Simulation summary

* monoclinic Sr-In-Al compound SrInAl (space group C2/m, No. 12): r2SCAN meta-GGA resistivity times mean free path along worst axis 66.2 ×10⁻¹⁶ Ω m²
* tetragonal Y-Zn-In compound Y6ZnIn (space group I4/mmm, No. 139): r2SCAN meta-GGA resistivity times mean free path along worst axis 183 ×10⁻¹⁶ Ω m²
* orthorhombic lanthanum aluminum germanide (La3AlGe3) (space group Imm2, No. 44): r2SCAN meta-GGA resistivity times mean free path along worst axis 55.9 ×10⁻¹⁶ Ω m², spin polarisation of current 17 %
* monoclinic rubidium protactinium uranium telluride (Rb2Pa2UTe6) (space group C2/m, No. 12): r²SCAN+rVV10 resistivity times mean free path along worst axis 692 ×10⁻¹⁶ Ω m², spin polarisation of current 100 %
* tetragonal calcium cobalt iridium germanide (Ca2CoIr3Ge4) (space group P-4m2, No. 115): r2SCAN meta-GGA resistivity times mean free path along worst axis 55.0 ×10⁻¹⁶ Ω m²
* orthorhombic Sc-Co-Ni-Ga compound Sc2CoNiGa4 (space group Amm2, No. 38): r2SCAN meta-GGA resistivity times mean free path along worst axis 17.0 ×10⁻¹⁶ Ω m²
* orthorhombic Ir-Al compound Ir5Al (space group Cmmm, No. 65): r2SCAN meta-GGA resistivity times mean free path along worst axis 16.0 ×10⁻¹⁶ Ω m²
* rhombohedral strontium lanthanum scandium telluride (Sr3La3ScTe8) (space group R-3m, No. 166): r²SCAN+rVV10 resistivity times mean free path along worst axis 41.0 ×10⁻¹⁶ Ω m²
* triclinic Rh-Ga-Al compound RhGa12Al6 (space group P-1, No. 2): r2SCAN meta-GGA resistivity times mean free path along worst axis 21.2 ×10⁻¹⁶ Ω m²
* Co2Ni2Rh (space group C2/m): r2SCAN meta-GGA resistivity times mean free path along worst axis 9.36 ×10⁻¹⁶ Ω m², spin polarisation of current 42 %
* TaV2Pt (space group Ama2): r2SCAN meta-GGA resistivity times mean free path along worst axis 22.4 ×10⁻¹⁶ Ω m²
* tetragonal scandium aluminum antimonide (Sc5AlSb2) (space group I4/mcm, No. 140): r2SCAN meta-GGA resistivity times mean free path along worst axis 52.4 ×10⁻¹⁶ Ω m², spin polarisation of current 7 %
* orthorhombic Lu-Ga compound LuGa2 (space group Imma, No. 74): r2SCAN meta-GGA resistivity times mean free path along worst axis 18.4 ×10⁻¹⁶ Ω m²
* tetragonal Cr-Rh-Ir compound CrRh5Ir2 (space group I4/mmm, No. 139): r2SCAN meta-GGA resistivity times mean free path along worst axis 6.31 ×10⁻¹⁶ Ω m², spin polarisation of current 44 %
* rhombohedral Sr-Ca-Pd-Al compound SrCaPdAl (space group R3m, No. 160): r²SCAN+rVV10 resistivity times mean free path along worst axis 19.5 ×10⁻¹⁶ Ω m²
* monoclinic La6AsP3Se2 (space group C2/m, No. 12): r²SCAN+rVV10 resistivity times mean free path along worst axis 27.2 ×10⁻¹⁶ Ω m²